Simulation summary

G0W0@ωB97X-D3(BJ)//ωB97X-D3(BJ) predicts that gaseous PH(OH) (name: hydrido(hydroxo)phosphorus) (remark: not checked against measurements) has an electron binding energy of occupied level 1, numbered downward from the highest with degenerate levels taken together of 8.5 eV, an electron binding energy of occupied level 2, numbered downward from the highest with degenerate levels taken together of 10.7 eV, an electron binding energy of occupied level 3, numbered downward from the highest with degenerate levels taken together of 11.2 eV, an electron binding energy of occupied level 4, numbered downward from the highest with degenerate levels taken together of 13.2 eV, an electron binding energy of occupied level 5, numbered downward from the highest with degenerate levels taken together of 14.1 eV and an electron binding energy of occupied level 6, numbered downward from the highest with degenerate levels taken together of 15.0 eV.
r2SCAN on HSE06 geometries predicts that the In–vacancy complex (In_Ga–V_Ga) in wurtzite GaN in No. 186 (charge -2, spin 1/2, about Cs symmetry, nucleus: N with 2 Ga at 1.90 Å and 1 In at 2.07 Å, with the most spin) (remark: in a test radical the isotropic part was over 25% off the all-electron value) has an isotropic part of the nitrogen-14 hyperfine tensor of 61.5 MHz and a ¹⁴N anisotropic hyperfine constant b (A∥ = a + 2b) of 35.6 MHz.
r2SCAN molecular dynamics predicts that the recoil ejection of SiH from the surface of Si(111), with one H on each top Si atom (kick 50° from the outward normal at a random open azimuth to the group SiH as a whole, which has 3 Si-Si bonds to the surface and whose Si lies 1.50 Å below the highest atom, 1.15 nm² cell at 0 K, one trajectory after a recoil of 10.3 eV) has a change in SiH height from 0 to 9.97 fs of 0.52 angstrom, a change in SiH height from 0 to 21.55 fs of 1.05 angstrom, a change in SiH height from 0 to 34.84 fs of 1.52 angstrom, a change in SiH height from 0 to 53.13 fs of 2.02 angstrom, a change in SiH height from 0 to 72.89 fs of 2.51 angstrom and a change in SiH height from 0 to 92.88 fs of 3.01 angstrom.
r2SCAN+rVV10 predicts that a supported Sb_5 cluster on bare InP(110) (adsorbed without reacting with the surface) (remark: this method missed its lab check; the flat form isn't level) has an energy of the heaped or upright form relative to the flat-lying form of 0.05 eV.